Computed values

When trigonal TiTaWRu3 (P3m1, no. 156) is calculated with PET-MAD-S 1.6 (machine-learned potential) (remark: doubtful: the cell is unstable against strain in DFT), the elastic stiffness constant C11 is 281.1 GPa, the elastic stiffness constant C12 is 173.2 GPa, the elastic stiffness constant C13 is 152.6 GPa, the elastic stiffness constant C33 is 296.4 GPa and the elastic stiffness constant C44 is 19.41 GPa.

We ran PET-OMat-S (machine-learned potential) on Pb4GeSe2Te3 (R3m) and found that its elastic stiffness constant C11 is 55.85 GPa, its elastic stiffness constant C12 is 32.15 GPa, its elastic stiffness constant C13 is 23.05 GPa, its elastic stiffness constant C33 is 34.13 GPa and its elastic stiffness constant C44 is -74.19 GPa.

We ran DFT-HSE06 on tetragonal MgAgZn2Se4 (I-42m, no. 121) and found that its elastic stiffness constant C11 is 46.86 GPa, its elastic stiffness constant C12 is 59.42 GPa, its elastic stiffness constant C13 is 48.66 GPa, its elastic stiffness constant C33 is 80.20 GPa and its elastic stiffness constant C44 is 19.68 GPa.

When hexagonal Mg3Sc3Rh2 (P-62m, no. 189) is calculated with PET-OMat-S (machine-learned potential), the elastic stiffness constant C11 is 112.7 GPa, the elastic stiffness constant C12 is 57.96 GPa, the elastic stiffness constant C13 is 58.99 GPa, the elastic stiffness constant C33 is 95.52 GPa and the elastic stiffness constant C44 is -10.33 GPa.